Sc₃Cu₄Si₂ (101̄0) surface [No. 189], 5.5 Å film | vdW-DF2 | DOS near EF (about ±0.2 eV): 0.774 states/eV per atom
RhNi₂Te₆ (112̄0) surface [No. 162], 10.1 Å film | DFT-HSE06 | DOS near EF (about ±0.2 eV): 0.303 states/eV per atom
TiRu₃Al₂ (101) surface [No. 123], 11.4 Å film | DFT-HSE06 | DOS near EF (about ±0.2 eV): 0.382 states/eV per atom
Mg₂IrZn₂ (110) surface [No. 15], 8.5 Å film | DFT-HSE06 | DOS near EF (about ±0.2 eV): 0.293 states/eV per atom
BaCa₂Au₂ (100) surface [No. 139], 7.2 Å film | DFT-HSE06 | DOS near EF (about ±0.2 eV): 0.568 states/eV per atom
CoPd [P-3m1] | DFT-r2SCAN | DOS near EF (about ±0.2 eV): 0.919 states/eV per atom | electron spin polarization in an energy window around EF: -60.53 % | largest atomic spin magnetic moment: 2.089 μ_B [lab value: CoPd (phase not stated): ordered moment 2 μB (for Co, neutron diffraction)]
FeZn₂ (110) surface [No. 63], 10.2 Å film | DFT-HSE06 | DOS near EF (about ±0.2 eV): 0.331 states/eV per atom | largest atomic spin magnetic moment: 3.069 μ_B
Co₃Cu [No. 123] | MS-B86bl | DOS near EF (about ±0.2 eV): 0.671 states/eV per atom | average band velocity magnitude at EF: 3.956 10⁵ m/s | electron spin polarization in an energy window around EF: -60.49 % | largest atomic spin magnetic moment: 1.776 μ_B
MoFe₂Pt₃ (110) surface [No. 123], 7.6 Å film | DFT-r2SCAN | DOS near EF (about ±0.2 eV): 0.787 states/eV per atom | electron spin polarization in an energy window around EF: -39.05 % | largest atomic spin magnetic moment: 3.408 μ_B
Ag₂In (010) surface [No. 62], 8.4 Å film | MS1 (remark: doubtful) | DOS near EF (about ±0.2 eV): 0.305 states/eV per atom
ZrPS (100) surface [No. 129], 3.6 Å film | r2SCAN+SOC | DOS near EF (about ±0.2 eV): 0.883 states/eV per atom
SrNi₂Si₂ (101) surface [No. 139], 3.7 Å film | DFT-PBEsol (remark: doubtful) | DOS near EF (about ±0.2 eV): 0.618 states/eV per atom
ZrPtPd2 [Cmcm] | DFT-HSE06 | DOS near EF (about ±0.2 eV): 0.211 states/eV per atom
FeCoPd₄ (101) surface [No. 123], 10.5 Å film | GAM | DOS near EF (about ±0.2 eV): 0.990 states/eV per atom | electron spin polarization in an energy window around EF: -74.59 % | largest atomic spin magnetic moment: 3.257 μ_B
MgAgF₄ (001) surface [No. 14], 10.8 Å film | r2SCAN+SOC | DOS near EF (about ±0.2 eV): 0.663 states/eV per atom
Pt₂Ni₅Ga₂ [No. 12] | HSE12s | DOS near EF (about ±0.2 eV): 0.562 states/eV per atom
UBiTe (100) surface [No. 129], 10.9 Å film | DFT (LDA) | DOS near EF (about ±0.2 eV): 3.123 states/eV per atom | electron spin polarization in an energy window around EF: 94.48 % | largest atomic spin magnetic moment: 2.390 μ_B
Ti2Ni2Al [P4/mbm] | DFT-PBEsol | DOS near EF (about ±0.2 eV): 0.650 states/eV per atom | G_VRH: 73.03 GPa | VRH-averaged elastic modulus E: 190.5 GPa | elastic tensor component C11: 248.6 GPa | elastic tensor component C12: 127.5 GPa | elastic tensor component C13: 118.4 GPa
Zr₃Ag₅, (110)-oriented slab, about 7 Å thick | DFT-HSE06 | DOS near EF (about ±0.2 eV): 0.457 states/eV per atom
BaHfP2 [R-3m] | DFT-HSE06 | DOS near EF (about ±0.2 eV): 0.084 states/eV per atom
La2Y3 [R-3m], (11-20) surface, 5.4 Å film | HSE12 | DOS near EF (about ±0.2 eV): 1.001 states/eV per atom
V₅Ir₄Pt [No. 123] | vdW-DF3-opt1 | DOS near EF (about ±0.2 eV): 1.060 states/eV per atom
VCr (010) surface [No. 65], 10.4 Å film | LDA (VWN) | DOS near EF (about ±0.2 eV): 0.990 states/eV per atom
HfPdAs (101̄0) surface [No. 189], 23.0 Å film | r2SCAN+SOC | DOS near EF (about ±0.2 eV): 0.581 states/eV per atom